Calculated properties

compound  space group  case  theory  remark  result  observed
CoSi₉  P3̄m1, No. 164  -  r2SCAN  -  average volume per atom 17.6 A^3/atom  -
CsIrZnH6  Pnma  no spin  r2SCAN  -  heat of formation -0.23 eV per atom  -
Zn₃Sn₃P₄  P1, No. 1  -  r2SCAN+rVV10  -  heat of formation -0.20 eV per atom  -
BiNiO₃  R3, No. 146  -  r2SCAN+U  -  calculated density 8.52 g/cm^3; ΔE vs. competing phases 37 meV per atom  -
MgSnP2  Pca21  -  r2SCAN  -  magnetic moment 0.00 Bohr magnetons per atom  -
MnVBO4  Pnma  -  r2SCAN+U  -  calculated density 4.49 g/cm^3  -
CrSeI  P3m1, No. 156  -  r2SCAN+rVV10  the magnetic order is undecided  magnetic energy difference ΔE = E_other − E_FM (lowest-energy other order) 1 meV per magnetic atom  -
CuSc₃O₆  P2/c, No. 13  -  r2SCAN  -  average volume per atom 10.8 A^3/atom  -
Mo₃O₅  P3̄, No. 147  -  r2SCAN+U  -  average volume per atom 11.7 A^3/atom  -
LiTmO2  I41/amd  -  DD-RSH-CAM  4f levels left out  calculated band gap 7.80 eV  -
K₃AlTa₄Si₂O₁₇  C2/m, No. 12  -  r2SCAN  -  calculated density 6.61 g/cm^3; ΔE vs. competing phases 85 meV per atom; crystal binding energy relative to isolated atoms 6.49 eV per atom  -
SiO2  C2/m  -  r2SCAN  -  heat of formation -3.00 eV per atom  SiO2 (low-temperature quartz, P3121): formation enthalpy -911.5 kJ/mol (298 K)